When Li4Zn4As3P (Cm) is calculated with DFT (PBEsol), the effective mass of electrons is 0.17 mₑ.

When Y2Cu3Zn (Cm, No. 8) is calculated with DFT (PBEsol), the minimum optical phonon frequency ω_min at the Γ point (imaginary modes negative) is 90.35 cm-1, the EPC constant λ is 0.475 and the electron mean free path (EMFP) at 300 K is 4.227 nm.

When Mo6GeSi (Pm-3, No. 200) is calculated with DFT (PBEsol), the near-Fermi-level density of states (DOS, window half-width ≈ 0.2 eV) is 0.500 states/eV per atom, the Voigt–Reuss–Hill shear modulus is 133.9 GPa, the Young's modulus (Voigt–Reuss–Hill average) is 343.4 GPa, the elastic stiffness coefficient c11 is 484.7 GPa, the elastic stiffness coefficient c12 is 151.6 GPa and the elastic stiffness coefficient c44 is 115.7 GPa.

We ran EAM (force field) on PtPd2 (Cmcm) and found that its volume is 14.7 A^3/atom.

We ran hybrid DFT (HSE06) on In4AlSb5 (R3m, No. 160) and found that its volume is 33.9 A^3/atom.

When RbKTl2Br4 (P2/m, No. 10) is calculated with DFT (PBEsol), the Voigt–Reuss–Hill shear modulus is 7.34 GPa, the Young's modulus (Voigt–Reuss–Hill average) is 19.34 GPa, the frequency of the highest optical mode at Γ in the computed cell is 109.9 cm-1, the Poisson's ratio (Hill) is 0.316, the longitudinal wave velocity of the polycrystalline aggregate is 2.376 km s⁻¹ and the S-wave velocity of the polycrystalline material is 1.232 km s⁻¹.

When wurtzite CdSe (P63mc) (-2% biaxial strain in the (10-10) plane) is calculated with Stillinger-Weber (force field) (remark: without LO-TO splitting), the highest phonon wavenumber at q = 0 (without LO–TO splitting) is 266 cm-1.

We ran DFT (r2SCAN) on C3Si5 (R3m, No. 160) and found that its volume is 12.1 A^3/atom.

We ran DFT (PBEsol) on SrGeAs2O8 (C2/m) (remark: doubtful) and found that its hole effective mass (harmonic mean over directions) is 1.988 mₑ.

We ran DFT (r2SCAN) on HgGa7 (Fm-3m) and found that its calculated band-gap energy is 0.00 eV.

We ran WC on TiTaNbAl5 (P4/mmm) and found that its near-Fermi-level density of states (DOS, window half-width ≈ 0.2 eV) is 0.351 states/eV per atom.

When CuHg2GaSe4 (I-4) (+1.5% shear strain between [110] and [001]) is calculated with SevenNet-0 (machine-learned potential) (remark: without LO-TO splitting), the highest phonon wavenumber at q = 0 (without LO–TO splitting) is 216 cm-1.

We ran hybrid DFT (HSE06) on Zr2Si2TeSe (P4mm, No. 99) (+2% biaxial strain in the (110) plane, other dimensions held) and found that its near-Fermi-level density of states (DOS, window half-width ≈ 0.2 eV) is 0.113 states/eV per atom, its strain energy E_s is 7.986 meV atom⁻¹ and its average in-plane normal stress (+ tensile, − compressive) is 2.961 GPa.

We ran DFT (r2SCAN) on CoAsO4 (C2/m) (at 2 GPa) and found that its calculated minimum direct energy gap is 1.996 eV.

We ran SevenNet-l3i5+D3(BJ) (machine-learned potential) on Cd2Al2Se5 (P-3m1, No. 164) (remark: without LO-TO splitting) and found that its highest phonon wavenumber at q = 0 (without LO–TO splitting) is 452 cm-1.

When MgTi2O4 (Fd-3m, No. 227) (+1% uniaxial strain along [001]) is calculated with hybrid DFT (HSE06) (remark: without LO-TO splitting), the highest phonon wavenumber at q = 0 (without LO–TO splitting) is 646 cm-1.